- AuTe2I (space group Pmma): HSE06 theoretical band gap with SOC 0.00 eV
- Ca6CuSb2 (space group P-62m): r²SCAN+rVV10 theoretical band gap with SOC 0.00 eV
- Ac3PN5 (space group I4/mcm): r²SCAN theoretical band gap with SOC 0.00 eV
- Ni2IrSe6 (space group C2/m): r²SCAN+rVV10 theoretical band gap with SOC 0.00 eV
- La2CuAu (space group Pmn21): r²SCAN theoretical band gap with SOC 0.00 eV
- YCoIrSi2 (space group I-4m2): r²SCAN theoretical band gap with SOC 0.00 eV
- Ho5Au2Bi (space group I4/mcm): r²SCAN (remark: 4f levels left out) theoretical band gap with SOC 0.00 eV
- Zr3TaAl2C2 (space group P3m1): r²SCAN theoretical band gap with SOC 0.00 eV
- Sr2Ag4InBi3 (space group P-4m2): r²SCAN+rVV10 theoretical band gap with SOC 0.00 eV
- Mg3TiIr4 (space group P4/mmm): r²SCAN theoretical band gap with SOC 0.00 eV
- RhSb3S8 (space group R-3m): HSE06 theoretical band gap with SOC 0.00 eV
- Ra2LuReO6 (space group Fm-3m): r²SCAN theoretical band gap with SOC 0.00 eV
- K2UZr2S6 (space group C2/m): r²SCAN+rVV10 theoretical band gap with SOC 0.00 eV
- NaPb2RhO6 (space group R3): HSE06 theoretical band gap with SOC 0.00 eV
- Ca2Pt3AlSi4 (space group P-4m2): r²SCAN theoretical band gap with SOC 0.00 eV
- Cu2AlGeTe4 (space group I-42m): r²SCAN+rVV10 theoretical band gap with SOC 0.00 eV